With BLYP, we obtain for L12 Pd3Co an elastic Debye temperature of 285.0 K.
Calculations on NbHfC2 in P4/mmm with AM05 yield an elastic Debye temperature of 655.3 K.
Calculations on Fe in Fm-3m with SCAN (remark: doubtful) yield an elastic Debye temperature of 737.3 K. Measurements on Fe (Im-3m) find a Debye temperature of 457 K (calorimetric, from low-temperature heat capacity).
With GGA-PBE, we obtain for NaTlZn2F6 in Pmm2 an elastic Debye temperature of 311.8 K.
With DFT-LDA, we obtain for Sn2CO6 in C2 an elastic Debye temperature of 273.5 K.
Calculations on Ga2Sr in P6/mmm with PW91 yield an elastic Debye temperature of 281.9 K.
With GGA-PBE, we obtain for inverse spinel Ga2MgO4 in Imma an elastic Debye temperature of 631.1 K.
With GGA-PBEsol, we obtain for PtLi2O2 in Immm (on the lattice of Li2NiO2) an elastic Debye temperature of 390.1 K.